Formula, Symmetry, System, Functional, Remark, Result, experiment
Co2RhGa4, I4/mmm, (112) surface, r2SCAN, -, WF 4.54 eV, -
In2SnTe, I-42d, -, r2SCAN+rVV10, -, crystallographic density D_x 5.49 g/cm3; ΔE vs. competing phases 19 meV/atom; cohesive energy E_c 2.99 eV/atom, -
Li15Mn4O(PO4)3P4(001) slab, P-42m, -, r2SCAN, -, surface energy σ 0.85 J/m^2, -
NaCl-type baria, -, -, DD-r2SCANH with spin-orbit coupling, -, theoretical E_g 4.29 eV, band gap = 3.8 eV
CrHf3N5, P21/m, -, r2SCAN, -, magnetic moment per atom 0.00 μB/atom, -
CaMn4C4, I4/m, -, r2SCAN, -, magnetic moment per atom 0.00 μB/atom, -
Nd2Zr3N3, P2/c, -, "PET-OMat, harmonic, on a structure that the potential relaxed and DFT didn't", -, "frequency of the softest zone-centre optic mode with a machine-learning interatomic potential (negative when imaginary) -7 cm⁻¹; MLIP highest zone-center phonon frequency without the non-analytical correction 501 cm⁻¹; lowest cell-doubling zone-boundary phonon frequency (MLIP, imaginary modes shown as negative) -22 cm⁻¹; imaginary soft-mode frequency from an ML potential (most negative value, 0 if none) -22 cm⁻¹; maximum phonon frequency (machine-learning potential) 501 cm⁻¹", -
Y2RhSi2, C2/m, -, r2SCAN, -, magnetic moment per atom 0.00 μB/atom, -
Zr2SiN4, P2_1/m, -, r2SCAN, -, crystallographic density D_x 5.13 g/cm3; cohesive energy E_c 6.60 eV/atom, -
GeRuO3, Cmc2_1, -, r2SCAN, the magnetic order is undecided, magnetic moment per atom 0.04 μB/atom, -
Sc2Ge, I4/mmm, -, r2SCAN, -, magnetic moment per atom 0.20 μB/atom, -
CaAg2VO4, P-1, -, r2SCAN+U, -, V/N 13.7 Å³/atom, -
CdTeS3, P21/c, -, HSE06, -, theoretical E_g (direct) 2.76 eV; theoretical band gap in the presence of spin-orbit coupling 2.64 eV, -
UB2, P6/mmm, -, r2SCAN, -, E_f -0.60 eV/atom, formation enthalpy = -161.6 kJ/mol (298 K)
Mg2Cr2S5, P2/m, -, r2SCAN+rVV10, -, E_f -1.33 eV/atom, -
Rh4SnTe3, P6_3/mmc, -, r2SCAN, -, crystallographic density D_x 9.64 g/cm3; ΔE vs. competing phases 40 meV/atom; cohesive energy E_c 4.37 eV/atom; D(E_F) 0.61 per eV per atom, -
Zr9VO20, P1, -, HSE06, -, magnetic moment per atom 0.03 μB/atom, -
Au2HfS3, C2/m, -, r2SCAN+rVV10, -, E_f -0.76 eV/atom, -
TaNbC2, P63/mmc, -, r2SCAN, -, crystallographic density D_x 11.09 g/cm3; ΔE vs. competing phases -12 meV/atom; cohesive energy E_c 8.09 eV/atom; D(E_F) 0.17 per eV per atom, -
MgV2O4, I41/a, -, r2SCAN+U, -, E_f -2.70 eV/atom, -
NaBa3Sr6Gd3PtTe12, P1, -, r2SCAN, the magnetic order is undecided, maximum atomic magnetic moment μ_max 7.15 Bohr magnetons; net magnetization 0.28 T; energetic preference for ferromagnetism over the lowest-lying alternative ordering 0.0 meV per magnetic atom, -
PbCuO2, Imma, -, r2SCAN+U, -, crystallographic density D_x 8.82 g/cm3; ΔE vs. competing phases 38 meV/atom, -
Fe2GaVO6, R3, start: HSE06, G₀W₀@HSE06, -, G₀W₀(HSE06) fundamental gap 2.23 eV; G0W0/HSE06 lowest spin-allowed direct bandgap 2.30 eV; exchange splitting of the conduction band minimum from G0W0 on top of HSE06 1.78 eV; valence band edge spin splitting (HSE06+G0W0) 1.77 eV, -
Fr2Te, Pnma, -, r2SCAN+rVV10, -, crystallographic density D_x 6.11 g/cm3; ΔE vs. competing phases -159 meV/atom, -
BaSn2AsN, Pna2_1, -, r2SCAN, -, crystallographic density D_x 5.51 g/cm3; ΔE vs. competing phases 66 meV/atom; cohesive energy E_c 3.74 eV/atom, -
orthorhombic yttrium nickelate perovskite, -, -, r2SCAN, -, crystallographic density D_x 6.19 g/cm3; ΔE vs. competing phases -50 meV/atom; cohesive energy E_c 5.98 eV/atom; D(E_F) 0.11 per eV per atom, -
Pb5Se4Cl2, C2/m, -, r2SCAN+rVV10, -, shear modulus 14 GPa; E 35 GPa, -
ScTi2O5, Cc, -, r2SCAN+U, -, magnetic moment per atom 0.12 μB/atom, -
MgZnScAlS5, P3m1, (01-11) surface, r2SCAN, -, surface energy σ 0.47 J/m^2, -
CoPdGe, P-62m, -, r2SCAN, -, shear modulus 57 GPa; E 153 GPa, -
Mn2WAl, Fm-3m, -, r2SCAN+rVV10, -, E_f -0.08 eV/atom, -
Li2SnTe3(110) slab, Cmc2_1, -, r2SCAN+rVV10, -, surface energy σ 0.38 J/m^2, -